Compound & Case & Functional & Remark & Result \\
\hline
amorphous In-Ga-Zn oxide (In:Ga:Zn = 3:1:2) & In atom (bonded to 5 O; 2.74 Å from the defect) at interstitial H (charge -1; as a hydroxyl; nearest metals Ga at 2.3 Å, In at 2.7 Å, In at 2.7 Å, Zn at 3.1 Å and In at 3.2 Å) & HSE06 on r2SCAN geometries & such values missed their lab check, which had only other elements; a learned potential made the glass; metals trap two of the electrons, and in HSE06 such forms are almost never as stable as charge +1; includes a lasting rearrangement of the glass & nuclear quadrupole interaction constant C_Q(¹¹⁵In) -205 MHz \\
antiparallel bilayer SnS2 sliding from AbC AcB to AbC BaC stacking & under 2 GPa of vertical compressive stress, atomic planes lettered upward, capitals mark anions & r2SCAN+rVV10 & not checked against measurements & lattice constant a (taken from the isolated layer and kept fixed) 3.655 angstrom; electrostatic potential step change (top − bottom, in vacuum) -46.7 mV; reversible 2D polarisation P⊥ (half the absolute change in perpendicular dipole moment per unit area) 0.207 pC/m; potential energy barrier for sliding one layer over the other 34.31 meV per unit cell; energy barrier per unit area for interlayer sliding 2.965 meV Å⁻²; maximum interlayer shear stress 705 MPa \\
α-stannous oxide & P-for-Sn substitution, under the most favourable growth conditions for the dopant, Δμ_P = -1.46 eV and Δμ_Sn = 0 eV relative to the elemental phases & r2SCAN+rVV10 with HSE06 band edges & an unsure finite-size correction; not checked against measurements & formation energy at the VBM for charge state +1 2.25 eV; midgap formation energy 2.39 eV \\
atomic Ru adlayer on ruthenium (10-15) & in-plane cell area 1.35 nm² & rev-vdW-DF2 & - & WF at 0.7 per nm² 4.81 eV; Bader net charge per adsorbed species (mean) at 0.7/nm² -0.06 e; WF at 5.9 per nm² 4.86 eV; Bader net charge per adsorbed species (mean) at 5.9/nm² -0.07 e; WF at 8.9 per nm² 4.86 eV; Bader net charge per adsorbed species (mean) at 8.9/nm² -0.05 e \\
nitrogen incorporated in place of oxygen in an amorphous In-Ga-O network (In-to-Ga ratio of 2 to 1) & at an O site with original In–O bond lengths of 2.08, 2.14, 2.15 and 2.40 Å & HSE06 hybrid DFT & a learned potential made the glass; not checked against measurements, and a related check on crystals missed; one site in one model & O vacancy filling energy relative to ½N2 (q = 0 empty, q = -1 filled, EF at the CBM, negative if exothermic) 0.88 eV; O vacancy filling energy relative to ½N2 (q = +2 empty, q = -1 filled, EF at the CBM, negative if exothermic) 1.21 eV \\
CH3CCCCH3(ads) → CH3CCCCH2(ads) + H(ads) on RhAl(110) with mixed Al/Rh termination & - & r2SCAN+rVV10//rev-vdW-DF2 & the same calculation in rev-vdW-DF2 missed its lab check & transition-state energy relative to the adsorbed reactant 0.72 eV \\
N adatom on Al/Ni-terminated NiAl(110) & - & optB88-vdW//rev-vdW-DF2 & the same calculation in rev-vdW-DF2 missed its lab check & ΔE_form (ref. NH3(g) and H2(g)) 0.32 eV \\
anatase TiO2:Ga,Cl (1 Ga replacing Ti, 1 Cl replacing O, 16-formula-unit cell) & stress-free P1 structure, lowest-energy arrangement identified, parent anatase axes, a ≤ b & DFT-LDA & not checked against measurements; includes local shifts around the defects & average polar shift of Ti in the a direction 0.026 angstrom; polar displacement parallel to b averaged over titanium sites 0.027 angstrom; average Ti polar off-centering along c 0.019 angstrom \\